Formula  System  Functional  Remark  Result
single N atom adsorbed on the bcc Mo(110) surface in each periodic cell  112 Å² surface cell  LAK + Boltzmann transport  the same calculation in r2SCAN missed its lab check  drift-momentum loss fraction 1 − p on electron scattering (specular = 0) 0.413; resistivity size-effect coefficient per surface, Δρ × t, thick-film limit, average over current directions 4.49 μΩ cm nm; thickness-normalized surface resistivity contribution, Δρ·t per surface, thick film, [001] current direction 5.39 μΩ cm nm; thickness-normalized surface resistivity contribution, Δρ·t per surface, thick film, [1$\bar{1}$0] current direction 3.59 μΩ cm nm; diffuse electron scattering cross section per defect 35.9 Å²; Δ(ρt) relative to the clean surface, per defect per nm² 3.90 μΩ cm nm
fcc iridium (110) surface with one adsorbed carbon atom per cell  125 Å² surface cell  PBEsol with spin–orbit coupling + Boltzmann transport  the same calculation in r2SCAN missed its lab check  drift-momentum loss fraction 1 − p on electron scattering (specular = 0) 0.588; resistivity size-effect coefficient per surface, Δρ × t, thick-film limit, average over current directions 4.32 μΩ cm nm; thickness-normalized surface resistivity contribution, Δρ·t per surface, thick film, [1$\bar{1}$0] current direction 3.55 μΩ cm nm; thickness-normalized surface resistivity contribution, Δρ·t per surface, thick film, [001] current direction 5.08 μΩ cm nm; diffuse electron scattering cross section per defect 19.0 Å²; Δ(ρt) relative to the clean surface, per defect per nm² 1.40 μΩ cm nm
O/bcc-W(110) (7.9 atoms nm⁻², randomly deposited, then annealed)  mean of 2 samples, 114 Å² surface cell  r2SCAN + Boltzmann transport  this method missed its lab check  drift-momentum loss fraction 1 − p on electron scattering (specular = 0) 0.568; resistivity size-effect coefficient per surface, Δρ × t, thick-film limit, average over current directions 8.26 μΩ cm nm; thickness-normalized surface resistivity contribution, Δρ·t per surface, thick film, [001] current direction 11.06 μΩ cm nm; thickness-normalized surface resistivity contribution, Δρ·t per surface, thick film, [1$\bar{1}$0] current direction 5.46 μΩ cm nm